crystal  symmetry  case  theory  cubic-to-harmonic force ratio in percent at classical thermal displacements  percent 4-phonon contribution to τ⁻¹ of heat-carrying phonons  percent of lattice heat conduction due to interband phonon tunneling
NaSnN  P6_3mc  temperature: 600 K  r2SCAN+rVV10  27  21  2
InAl2Sb3  Cc  temperature: 600 K  r2SCAN+rVV10  25  22  2
Ba2Ca2As2O  I4/mmm  temperature: 600 K  r2SCAN+rVV10  22  13  8
calcite-type AlBO3  -  temperature: 300 K  r2SCAN meta-GGA  11  3  1
L10 MnIr  -  temperature: 600 K  r2SCAN meta-GGA  18  10  1
Cs4Mn3Cl10  I4/mmm  temperature: 300 K  r2SCAN+U+rVV10  26  11  26
monoclinic Sr2ZnWO6  -  temperature: 300 K  r2SCAN meta-GGA  15  12  20
Hg2SnSiAs4  I-4  temperature: 300 K  r2SCAN+rVV10  19  33  8